DFT results

Compound & System & Method & Remark & Result \\
\hline
V_O–H complex near the m-HfO2(001)/a-SiO2 interface & 0.6 angstroms inside the SiO2 (amorphous) from interface 1 & r²SCAN & one site in one model; not checked against measurements & passivation reaction energy (negative if exothermic) exchanging atoms with H2 molecules (Fermi level at mid-gap of monoclinic HfO2) 0.38 eV \\
Si vacancy with 4 extra H atoms near the SiO2/strained-Si0.75Ge0.25(110) interface, strained to Si & Si0.75Ge0.25 side of interface 1, d = 2.9 Å & HSE & one site in one model; includes a wider rearrangement of the stack; its rebonding leaves an atom further out short of a bond; not checked against measurements & passivation reaction energy (negative if exothermic) exchanging atoms with H2 molecules (Fermi level at mid-gap of Si0.75Ge0.25) -1.53 eV \\
a Si dangling bond (backed by three N) with added H near the interface of Si3N4 on the polar faces of GaN & 5.1 Å into the amorphous Si3N4 from interface 2, the N face, (000-1), of GaN against Si3N4 & HSE & one site in one model; a lower structure may be missing; not checked against measurements & passivation reaction energy (negative if exothermic) exchanging atoms with H2 molecules (Fermi level at mid-gap of GaN) -1.73 eV \\
substitutional P on the Si site with added H near the SiO2/Si(001) interface & z = 2.7 Å into Si, with z = 0 at interface 1 & r²SCAN & one site in one model; includes a wider rearrangement of the stack; not checked against measurements & passivation reaction energy (negative if exothermic) exchanging atoms with H2 molecules (Fermi level at mid-gap of Si) -0.70 eV \\
complex of added hydrogen and a trivalent carbon center (back-bonded to three Si) near the interface in structural model 3 of SiO2-covered polar-face 4H-SiC & 0.9 Å deep in 4H-SiC, interface 2, C-face (000-1) 4H-SiC/SiO2 & HISS & one site in one model; a lower structure may be missing; the same calculation in HSE06 missed its lab check & passivation reaction energy (negative if exothermic) exchanging atoms with H2 molecules (Fermi level at mid-gap of 4H-SiC) -2.23 eV \\
C_O with added H near the a-HfO2/a-In2O3 interface & 6.4 angstroms inside the In2O3 (amorphous) from interface 1 & r²SCAN & one site in one model; includes a wider rearrangement of the stack; an unsure charge correction; its depth differs with its charge; not checked against measurements & passivation reaction energy (negative if exothermic) exchanging atoms with H2 molecules (Fermi level at mid-gap of amorphous In2O3) -1.91 eV \\
Mg on Ga's site with added H near the interface of pseudomorphic Al0.25Ga0.75N on GaN(0001) & 4.0 Å into the Al0.25Ga0.75N from interface 1, the Ga face, (0001), of GaN against Al0.25Ga0.75N & r²SCAN & one site in one model; not checked against measurements & passivation reaction energy (negative if exothermic) exchanging atoms with H2 molecules (Fermi level at mid-gap of GaN) 0.13 eV \\
missing O atom with H added, near the boundary of amorphous Al2O3 on amorphous SiO2 & 1.7 angstroms inside the SiO2 (amorphous) from interface 1 & HSE & one site in one model; not checked against measurements & passivation reaction energy (negative if exothermic) exchanging atoms with H2 molecules (Fermi level at mid-gap of amorphous Al2O3) -1.52 eV \\
threefold-coordinated Si site (two Si neighbors, one O neighbor) with H added to its dangling bond near the HfSiO4/Si(001) boundary & 0.7 Å into the silicon from its upper (001) interface with HfSiO4 (interface 1) & HISS & one site in one model; a lower structure may be missing; the same calculation in HSE06 missed its lab check & passivation reaction energy (negative if exothermic) exchanging atoms with H2 molecules (Fermi level at mid-gap of Si) -1.36 eV \\
oxygen vacancy with 2 added hydrogen atoms near the interface of Al2O3 on As-terminated GaAs(001) & 1.8 Å into the amorphous Al2O3 from interface 1, the upper (001) face of GaAs terminated in arsenic, against Al2O3 & HISS & one site in one model; not checked against measurements & passivation reaction energy (negative if exothermic) exchanging atoms with H2 molecules (Fermi level at mid-gap of GaAs) -0.46 eV \\
V_O–2H complex near the interface of a-SiO2 on a-InGaZnO4 & 5.6 angstroms inside the SiO2 (amorphous) from interface 2 & r²SCAN & one site in one model; the passivant doesn't stay bonded at the defect; includes a wider rearrangement of the stack; an unsure charge correction; its depth differs with its charge; not checked against measurements & passivation reaction energy (negative if exothermic) exchanging atoms with H2 molecules (Fermi level at mid-gap of amorphous InGaZnO4) -3.25 eV \\